Computed values

Within DFT-r2SCAN, tetragonal calcium yttrium aluminate (I4mm) is found to have a density of 4.67 g/cm³, an energy above competing phases of 16 meV/atom and a cohesive energy of 6.52 eV/atom.
orthorhombic GeRu3O8 (Immm) was studied in DFT-PBEsol, where its density equals 6.88 g/cm³, its energy above competing phases equals 43 meV/atom and its states at Fermi level equals 0.53 per eV per atom.
Within r2SCAN+rVV10, Sr6Zn2O (P21/c) is found to have a density of 3.68 g/cm³, an energy above competing phases of 55 meV/atom, a cohesive energy of 2.69 eV/atom and a states at Fermi level of 0.26 per eV per atom.
Within r2SCAN+rVV10, rhombohedral LiGe3SbTe5 (R3m) is found to have a density of 5.96 g/cm³, an energy above competing phases of 33 meV/atom and a cohesive energy of 3.11 eV/atom.
Within DFT-r2SCAN, rhombohedral Nb3Mo3AlSn (R3) is found to have a density of 8.75 g/cm³, an energy above competing phases of 32 meV/atom, a cohesive energy of 5.59 eV/atom and a states at Fermi level of 0.50 per eV per atom.
Within r2SCAN+U, trigonal GdCrTeO6 (P-31c) is found to have a density of 6.35 g/cm³ and an energy above competing phases of -16 meV/atom.
inverse spinel Zn2SnO4 (Imma) was studied in DFT-r2SCAN, where its density equals 6.42 g/cm³, its energy above competing phases equals 19 meV/atom and its cohesive energy equals 4.23 eV/atom. In experiments on Zn2SnO4 (spinel, Fd-3m), the density is 6.393 g/cm³ (X-ray density).
monoclinic Ti2V3C4 (C2/m) was studied in DFT (LDA), where its density equals 5.58 g/cm³, its energy above competing phases equals 31 meV/atom and its states at Fermi level equals 0.42 per eV per atom.
Within r2SCAN+rVV10, monoclinic Ag2MgSiSe4 (Pc) is found to have a density of 4.90 g/cm³, an energy above competing phases of 30 meV/atom and a cohesive energy of 3.57 eV/atom.
Within DFT-r2SCAN, trigonal Li3Y2Rh4 (P-3m1) is found to have a density of 6.88 g/cm³, an energy above competing phases of 124 meV/atom, a cohesive energy of 4.25 eV/atom and a states at Fermi level of 0.69 per eV per atom.
rhombohedral Gd7FeSc8O16 (R-3m) was studied in DFT-r2SCAN, where its density equals 5.43 g/cm³, its energy above competing phases equals 286 meV/atom, its cohesive energy equals 6.36 eV/atom and its states at Fermi level equals 0.18 per eV per atom.
Within r2SCAN+rVV10, InAl3Te4 (P63mc) is found to have a density of 4.54 g/cm³, an energy above competing phases of 15 meV/atom and a cohesive energy of 3.42 eV/atom.
BiTeSe (C2/m) was studied in r2SCAN+rVV10, where its density equals 7.00 g/cm³, its energy above competing phases equals 52 meV/atom and its cohesive energy equals 2.86 eV/atom.
cubic MgCd7Te8 (F-43m) was studied in r2SCAN+rVV10, where its density equals 5.52 g/cm³, its energy above competing phases equals 1 meV/atom and its cohesive energy equals 2.53 eV/atom.
Within r2SCAN+rVV10, rhombohedral Li4SrP2 (R-3m) is found to have a density of 2.38 g/cm³, an energy above competing phases of -13 meV/atom and a cohesive energy of 3.18 eV/atom.
LiMg6ScO8 (Fm-3m) was studied in DFT-r2SCAN, where its density equals 3.56 g/cm³, its energy above competing phases equals 27 meV/atom and its cohesive energy equals 5.43 eV/atom.
Within DFT-r2SCAN, orthorhombic U3Fe2Ge7 (Cmmm) is found to have a density of 9.96 g/cm³, an energy above competing phases of 10 meV/atom, a cohesive energy of 4.72 eV/atom and a states at Fermi level of 0.60 per eV per atom.
tetragonal HoRh2Ge2 (I4/mmm) was studied in DFT-r2SCAN, where its density equals 9.95 g/cm³, its energy above competing phases equals -19 meV/atom and its states at Fermi level equals 0.47 per eV per atom.
Within DFT-r2SCAN, monoclinic CsAsSe3 (P21) is found to have a density of 4.22 g/cm³, an energy above competing phases of -14 meV/atom and a cohesive energy of 2.85 eV/atom.
Within DFT-r2SCAN, tetragonal Co4Pd3 (I4/mmm) is found to have a density of 10.38 g/cm³, an energy above competing phases of 46 meV/atom, a cohesive energy of 4.43 eV/atom and a states at Fermi level of 0.77 per eV per atom.
Within DFT-r2SCAN, NiSb2O4 (P42/mbc) is found to have a density of 5.79 g/cm³, an energy above competing phases of -20 meV/atom and a cohesive energy of 4.38 eV/atom.
tetragonal Pt2MnAl (I4/mmm) was studied in DFT-r2SCAN, where its density equals 13.37 g/cm³, its energy above competing phases equals 54 meV/atom, its cohesive energy equals 5.43 eV/atom and its states at Fermi level equals 0.26 per eV per atom.
hexagonal La3Pt5 (P-62m) was studied in DFT-r2SCAN, where its density equals 12.84 g/cm³, its energy above competing phases equals -12 meV/atom, its cohesive energy equals 6.23 eV/atom and its states at Fermi level equals 0.43 per eV per atom.
monoclinic CdIn4Sb4Se (Cm) was studied in DFT-r2SCAN, where its density equals 5.56 g/cm³, its energy above competing phases equals 26 meV/atom and its cohesive energy equals 2.66 eV/atom.
orthorhombic Ca2Zn3Ge (Pmc21) was studied in r2SCAN+rVV10, where its density equals 4.79 g/cm³, its energy above competing phases equals 14 meV/atom, its cohesive energy equals 2.71 eV/atom and its states at Fermi level equals 0.32 per eV per atom.
trigonal Mg12Cu4Zn8Sn12N (P3m1) (ISPIN = 1) was studied in DFT-r2SCAN, where its density equals 5.44 g/cm³, its cohesive energy equals 2.60 eV/atom and its states at Fermi level equals 0.218 per eV per atom.
orthorhombic Lu3SbO7 (Cmcm) was studied in r2SCAN+rVV10, where its density equals 9.16 g/cm³, its energy above competing phases equals -31 meV/atom and its cohesive energy equals 6.59 eV/atom.
orthorhombic Ti3GaN (Cmcm) was studied in DFT-r2SCAN, where its density equals 5.58 g/cm³, its energy above competing phases equals -64 meV/atom, its cohesive energy equals 5.51 eV/atom and its states at Fermi level equals 0.56 per eV per atom.
monoclinic Hf3N2 (C2/m) was studied in DFT-r2SCAN, where its density equals 13.49 g/cm³, its energy above competing phases equals 81 meV/atom, its cohesive energy equals 7.26 eV/atom and its states at Fermi level equals 0.43 per eV per atom.
Within DFT-r2SCAN, CaTiO3 (R-3) is found to have a density of 3.73 g/cm³, an energy above competing phases of 49 meV/atom and a cohesive energy of 6.46 eV/atom. As measured, CaTiO3 (orthorhombic phase II, Pnma) has a density of 4.1 g/cm³ (298 K).
Within r2SCANh, monoclinic Ag8Zn16Po(BO4)7(BO3) (Cm) (ISPIN = 1) is found to have a density of 6.53 g/cm³.
rhombohedral Mg2ZnWO6 (R3) was studied in DFT-r2SCAN, where its density equals 6.16 g/cm³, its energy above competing phases equals 36 meV/atom and its cohesive energy equals 5.46 eV/atom.